Computed values

## IrGe<sub>2</sub> (space group Pnnm, orthorhombic)
WC results
density of states within about 0.2 eV of the Fermi energy: 0.417 states/eV per atom

## Sn<sub>3</sub>Si<sub>5</sub> (space group R3m, rhombohedral)
PBEsol results
formation energy per atom: 0.18 eV/atom

## K<sub>4</sub>SiGeP<sub>4</sub> (space group I222, orthorhombic), -1% uniaxial strain along [001]
r2SCAN results
unit-cell edge length a: 6.217 Å
unit-cell edge length b: 6.900 Å
c: 12.88 Å
ρ<sub>calc</sub>: 2.289 g/cc
mean nearest-neighbour distance: 2.697 Å
shortest Ge–X distance (X in the first shell): 2.346 Å

## ZrVSn (space group P4/nmm, tetragonal)
HSE06 results
mean atomic volume: 19.3 Å³/atom